DFT results

| compound | space group | system | functional | result |
|---|---|---|---|---|
| La2NiCuSi4 | C2, No. 5 | - | DFT-PBEsol | mean density of states in a window of roughly ±0.4 eV centred on E_F 0.317 states/eV per atom |
| CaScSe2 | P4/nmm | - | r2SCAN+SOC | mean density of states in a window of roughly ±0.4 eV centred on E_F 0.393 states/eV per atom |
| CoPdZnO4 | Imma, No. 74 | Cd substituting for Zn, 1 in 4 | DFT-PBEsol | mean density of states in a window of roughly ±0.4 eV centred on E_F 0.343 states/eV per atom; degree of spin polarisation around E_F -16.70 %; total magnetic moment per cell 0.218 μ_B; largest local magnetic moment (spin contribution) 0.311 μ_B |
| Bi3Se4 | R-3m, No. 166 | Mg substituting for Bi (site 1 of 2), 1 in 12 | optPBE-vdW | mean density of states in a window of roughly ±0.4 eV centred on E_F 0.370 states/eV per atom |
| CaIr4Zn8 | I4/mmm, No. 139 | - | DFT-PBEsol | mean density of states in a window of roughly ±0.4 eV centred on E_F 0.391 states/eV per atom |
| Y4As3Sb | Cmmm, No. 65 | - | MS-B86bl | mean density of states in a window of roughly ±0.4 eV centred on E_F 0.119 states/eV per atom |
| La6RhTe2 | P-62m | - | DFT-HSE06 | mean density of states in a window of roughly ±0.4 eV centred on E_F 0.755 states/eV per atom |
| Rh8Al7Sb | I4/mmm, No. 139 | close pair | DFT-PBEsol | mean density of states in a window of roughly ±0.4 eV centred on E_F 0.358 states/eV per atom |
| La3CoBi | R-3m | In substituting for Bi, 1 in 7 | DFT-PBEsol | mean density of states in a window of roughly ±0.4 eV centred on E_F 0.861 states/eV per atom |
| MgHfPt2As2 | I-42d, No. 122 | - | DFT-PBEsol | mean density of states in a window of roughly ±0.4 eV centred on E_F 0.101 states/eV per atom |
| Ti5Co6Cu | C2/m, No. 12 | neutral vacant Ti site (site 1 of 3), 24-atom cell | DFT-r2SCAN | mean density of states in a window of roughly ±0.4 eV centred on E_F 0.622 states/eV per atom |
| FeIr2 | P21/m, No. 11 | neutral vacant Ir site (next to 6 Fe and 6 Ir), 24-atom cell | vdW-DF-cx | mean density of states in a window of roughly ±0.4 eV centred on E_F 1.093 states/eV per atom; degree of spin polarisation around E_F -1.83 %; total magnetic moment per cell 0.708 μ_B; largest local magnetic moment (spin contribution) 2.475 μ_B |